Computed values

scalar-relativistic CCSD(T) predicts that an isolated Ga⁰–Hf⁰ atom pair (state: lowest found, energy reference: free atoms) (remark: not checked against measurements; lacks spin-orbit coupling, which matters here) has an energy relative to the separated atoms at R = 1.6 Å of 12.19 eV, an energy relative to the separated atoms at R = 1.8 Å of 4.843 eV, an energy relative to the separated atoms at R = 2 Å of 1.214 eV, an energy relative to the separated atoms at R = 2.2 Å of -0.643 eV and an energy relative to the separated atoms at R = 2.4 Å of -1.504 eV.